Simulation summary

formula; system; functional; remark; result
O vacancy in the vicinity of the a-InGaZnO4/a-HfO2 interface; 1.5 Å into the amorphous HfO2 from interface 2, total charge 0, reaction: the O vacancy + H2 → 2 H on its cations; HISS; "one path at one site in one model; the reactants have a lower arrangement; not checked against measurements"; "energy barrier from the initial state to the transition state 0.57 eV; reaction energy -0.71 eV"
N vacancy close to the SiO2/GaN interface for the two polar orientations of GaN; 3.9 Å into the GaN from interface 1, the Ga face, (0001), of GaN against SiO2, total charge +2, reaction: H in the N vacancy → the vacancy + H on a nearby anion; HISS; "one path at one site in one model; not checked against measurements"; "energy barrier from the initial state to the transition state 2.50 eV; ETS − EFS 1.51 eV; reaction energy 0.99 eV"
non-defect Si-O bond near the interface of a-InGaZnO4 covered by a-SiO2; 0.4 Å into the amorphous InGaZnO4 from interface 1, total charge 0, reaction: Si-O + H2S → Si-SH + H-O; r2SCAN+rVV10; "one path at one site in one model; not checked against measurements"; "energy barrier from the initial state to the transition state 3.63 eV; ETS − EFS 2.21 eV; reaction energy 1.42 eV"
an N dangling bond (backed by three Ga) near the interface of Si3N4 on the polar faces of GaN; 0.8 Å into the GaN from interface 2, the N face, (000-1), of GaN against Si3N4, total charge 0, reaction: N-H + H′2 → N-H′ + HH′; HISS; "one path at one site in one model; more than one step, with one saddle converged; not checked against measurements"; "energy barrier from the initial state to the transition state 2.20 eV; ETS − EFS 2.20 eV"
non-defect Ga-O bond near the interface of a-In3GaZn2O8 covered by a-Al2O3; 0.4 Å into the amorphous Al2O3 from interface 1, total charge 0, reaction: Ga-O + NH3 → Ga-NH2 + H-O; HISS; "one path at one site in one model; a doubtful saddle; no saddle lies above both ends; not checked against measurements"; energy barrier from the initial state to the transition state 1.60 eV
silicon dangling bond back-bonded to three silicon atoms near the interface of Si2N2O with Si(001); 1.0 Å into the Si from interface 2, total charge 0, reaction: Si-H + H2O → Si-OH + H2; DFT (r2SCAN); "one path at one site in one model; the bonds that change differ from those named; not checked against measurements"; "energy barrier from the initial state to the transition state 1.27 eV; ETS − EFS 1.23 eV; reaction energy 0.04 eV"
O vacancy near the interface of SiO2 on the polar faces of 4H-SiC; 0.9 Å into the amorphous SiO2 from interface 1, the Si face, (0001), of 4H-SiC against SiO2, total charge 0, reaction: Si-Si + H2O → Si-OH + H-Si; DFT (r2SCAN); "one path at one site in one model; the bonds that change differ from those named; an end point may not be fully relaxed; more than one step, with one saddle converged; not checked against measurements"; "energy barrier from the initial state to the transition state 1.95 eV; ETS − EFS 2.20 eV"
Si dangling bond back-bonded to two N and one O near the Si4O5N2/Si(001) interface; 4.1 Å into the amorphous Si4O5N2 from interface 1, total charge 0, reaction: Si-H + HF → Si-F + H2; DFT (r2SCAN); "one path at one site in one model; an end point may not be fully relaxed; more than one step, with one saddle converged; not checked against measurements"; energy barrier from the initial state to the transition state 1.04 eV
SiO2/Si0.5Ge0.5(001) strained to Si; Si dangling bond (backed by two Si and one Ge, a model of the Pb1 centre) near the interface, 1.0 Å into the Si0.5Ge0.5 from interface 1, total charge 0, reaction: Si• + H2 → Si-H + H; hybrid DFT (HSE06); "one path at one site in one model; this method missed its lab check"; "energy barrier from the initial state to the transition state 1.22 eV; ETS − EFS 0.15 eV; reaction energy 1.06 eV"
near-interface V_O at Si(001)/SiO2, interface model 2; 5.0 Å into the amorphous SiO2 from interface 1, total charge +1, reaction: Si-H-Si → Si-Si + H on a nearby anion; hybrid DFT (HSE06); "one path at one site in one model; not checked against measurements"; energy barrier from the initial state to the transition state 2.42 eV
O vacancy in the vicinity of the a-SiO2/a-HfO2 interface; 5.5 Å into the amorphous HfO2 from interface 1, total charge +2, reaction: H in the O vacancy + H on a nearby anion → the vacancy + H2; DFT (r2SCAN); "one path at one site in one model; not checked against measurements"; energy barrier from the initial state to the transition state 0.94 eV
an O vacancy near the interface of amorphous HfO2 on amorphous InGaZn4O7; 1.8 Å into the amorphous HfO2 from interface 2, total charge +2, reaction: H in the O vacancy + H on a nearby anion → the vacancy + H2; DFT (r2SCAN); "one path at one site in one model; not checked against measurements"; energy barrier from the initial state to the transition state 0.98 eV
As_2O≡Ga• near Al2O3 on cation-terminated In0.5Ga0.5As(001); 0.5 Å into the In0.5Ga0.5As from interface 1, the upper cation-terminated (001) face of In0.5Ga0.5As against Al2O3, total charge 0, reaction: Ga• + H2 → Ga-H + H; DFT (r2SCAN); "one path at one site in one model; the released atom ends up bonded, not free; not checked against measurements"; energy barrier from the initial state to the transition state 0.87 eV
a Si dangling bond (backed by two Si and one O) near the interface of Al-doped HfO2/SiO2 on Si(001); 0.5 Å into the Si from interface 1, the upper (001) face of Si against SiO2, total charge 0, reaction: Si• + H2 → Si-H + H; hybrid DFT (HSE06); "one path at one site in one model; this method missed its lab check"; "energy barrier from the initial state to the transition state 0.92 eV; ETS − EFS 0.04 eV; reaction energy 0.88 eV"
non-defect Al-O bond near the interface of a-InGaZnO4 covered by a-Al2O3; 0.8 Å into the amorphous Al2O3 from interface 2, total charge 0, reaction: Al-O + H2 → Al-H + H-O; DFT (r2SCAN); "one path at one site in one model; a doubtful saddle; no saddle lies above both ends; not checked against measurements"; "energy barrier from the initial state to the transition state 0.56 eV; ETS − EFS 0.00 eV"
SiO2/Si0.75Ge0.25(001) strained to Si; Si dangling bond (backed by two Si and one Ge, a centre of the Pb family) near the interface, 0.9 Å into the Si0.75Ge0.25 from interface 1, total charge +1, reaction: Si-H + H on an anion → bare Si + H2; DFT (r2SCAN); "one path at one site in one model; the reactants have a lower arrangement; a lower spin state wasn't relaxed; the same calculation in HSE06 missed its lab check"; "energy barrier from the initial state to the transition state 0.54 eV; reaction energy 0.20 eV"
non-defect Zn-O bond near the interface of a-InGa3Zn2O8 covered by a-HfO2; 0.3 Å into the amorphous HfO2 from interface 1, total charge 0, reaction: Zn-O + H2 → Zn-H + H-O; hybrid DFT (HSE06); "one path at one site in one model; the bonds that change differ from those named; an end point may not be fully relaxed; may include a change elsewhere in the stack; not checked against measurements"; energy barrier from the initial state to the transition state 0.06 eV
a Ge dangling bond (backed by three O) near the interface of GeO2 on Ge(001); 3.7 Å into the amorphous GeO2 from interface 2, total charge 0, reaction: Ge-H + H′2 → Ge-H′ + HH′; RPBE; "one path at one site in one model; not checked against measurements"; energy barrier from the initial state to the transition state 3.32 eV
regular Al-O bond near the interface of Al2O3 on GaN(0001); 1.6 Å into the amorphous Al2O3 from interface 1, the Ga face, (0001), of GaN against Al2O3, total charge 0, reaction: Al-O + H2O → Al-OH + H-O; HISS; "one path at one site in one model; the bonds that change differ from those named; more than one step, with one saddle converged; not checked against measurements"; "energy barrier from the initial state to the transition state 1.04 eV; ETS − EFS 0.54 eV"
near-interfacial S-vacancy defect in a stack of hexagonal BN on single-layer MoS2; 1.5 Å into the monolayer MoS2 from interface 1, total charge 0, reaction: the S vacancy + H2 → 2 H on its cations; r2SCAN+rVV10; "one path at one site in one model; may include a change elsewhere in the stack; a lower spin state wasn't relaxed; not checked against measurements"; "energy barrier from the initial state to the transition state 0.38 eV; ETS − EFS 0.96 eV"
O vacancy in the vicinity of the a-InGa3Zn2O8/a-Al2O3 interface; 4.9 Å into the amorphous InGa3Zn2O8 from interface 1, total charge +1, reaction: H in the O vacancy → the vacancy + H on a nearby anion; DFT (r2SCAN); "one path at one site in one model; not checked against measurements"; "energy barrier from the initial state to the transition state 0.73 eV; ETS − EFS 0.73 eV; reaction energy -0.01 eV"
O vacancy in the vicinity of the a-Al2O3/a-ZrO2 interface; 5.2 Å into the amorphous Al2O3 from interface 1, total charge +1, reaction: H in the O vacancy → the vacancy + H on a nearby anion; HISS; "one path at one site in one model; not checked against measurements"; "energy barrier from the initial state to the transition state 1.68 eV; ETS − EFS 1.24 eV; reaction energy 0.44 eV"
germanium dangling bond back-bonded to three germanium atoms near the interface of SiO2 with Ge(001); 0.7 Å into the Ge from interface 1, total charge 0, reaction: Ge• + HF → Ge-F + H; HISS; "one path at one site in one model; the released atom ends up bonded, not free; an end point may not be fully relaxed; not checked against measurements"; "energy barrier from the initial state to the transition state 2.00 eV; ETS − EFS 1.36 eV; reaction energy 0.64 eV"
an O vacancy near the interface of amorphous Al2O3 on amorphous InGaZn4O7; 0.7 Å into the amorphous Al2O3 from interface 1, total charge +1, reaction: H in the O vacancy → the vacancy + H on a nearby anion; hybrid DFT (HSE06); "one path at one site in one model; not checked against measurements"; energy barrier from the initial state to the transition state 1.75 eV
O vacancy in the vicinity of the a-In3GaZn2O8/a-HfO2 interface; 2.0 Å into the amorphous HfO2 from interface 1, total charge +1, reaction: H in the O vacancy → the vacancy + H on a nearby anion; HISS; "one path at one site in one model; not checked against measurements"; energy barrier from the initial state to the transition state 2.17 eV
an N dangling bond (backed by two Si) near the interface of Si3N4 on Si(001); 3.3 Å into the amorphous Si3N4 from interface 1, total charge 0, reaction: N-H + H′2 → N-H′ + HH′; hybrid DFT (HSE06); "one path at one site in one model; not checked against measurements"; "energy barrier from the initial state to the transition state 2.99 eV; ETS − EFS 3.25 eV; reaction energy -0.26 eV"
trivalent Si center back-bonded to two Si atoms and one O atom near the Si(001)/Al2O3 interface; 0.6 Å into the Si from interface 1, the upper (001) face of Si against Al2O3, total charge 0, reaction: Si• + HF → Si-F + H; hybrid DFT (HSE06); "one path at one site in one model; a route with other bond changes is lower; the released atom ends up bonded, not free; not checked against measurements"; "energy barrier from the initial state to the transition state 1.58 eV; ETS − EFS 1.76 eV"
Si dangling bond (back-bonded to two Ge and one Si) near the HfO2/SiO2/Si0.75Ge0.25(001) interface with Si0.75Ge0.25 strained to Si; 0.6 Å into the Si0.75Ge0.25 from interface 4, the lower (001) face of Si0.75Ge0.25 against SiO2, total charge 0, reaction: Si-H + HF → Si-F + H2; RPBE; "one path at one site in one model; not checked against measurements"; energy barrier from the initial state to the transition state 1.47 eV
threefold-coordinated N with a dangling bond (bonded to three Ga) near the HfO2/GaN(0001) interface; 1.1 Å into the GaN from interface 2, the N face, (000-1), of GaN against HfO2, total charge 0, reaction: N• + H2 → N-H + H; HISS; "one path at one site in one model; the released atom ends up bonded, not free; may include a change elsewhere in the stack; the start is hardly a minimum; not checked against measurements"; "energy barrier from the initial state to the transition state 0.10 eV; reaction energy -1.45 eV"
regular Ga-O bond near the interface of amorphous SiO2 on β-Ga2O3(-201); 0.0 Å into the β-Ga2O3 from interface 1, total charge 0, reaction: Ga-O + H2 → Ga-H + H-O; RPBE; "one path at one site in one model; the bonds that change differ from those named; not checked against measurements"; "energy barrier from the initial state to the transition state 0.06 eV; ETS − EFS 1.00 eV; reaction energy -0.93 eV"
O vacancy near the interface between amorphous Al2O3 and bixbyite In2O3(001), Al2O3 on top; 5.1 Å into the amorphous Al2O3 from interface 2, total charge +1, reaction: H in the O vacancy → the vacancy + H on a nearby anion; hybrid DFT (HSE06); "one path at one site in one model; not checked against measurements"; energy barrier from the initial state to the transition state 2.47 eV
Ge dangling bond backed by two Si and one Ge near the interface of SiO2 on relaxed Si0.25Ge0.75(001); 1.4 Å into the Si0.25Ge0.75 from interface 1, total charge 0, reaction: Ge• + HF → Ge-F + H; DFT (r2SCAN); "one path at one site in one model; the released atom ends up bonded, not free; not checked against measurements"; "energy barrier from the initial state to the transition state 1.63 eV; ETS − EFS 1.32 eV; reaction energy 0.31 eV"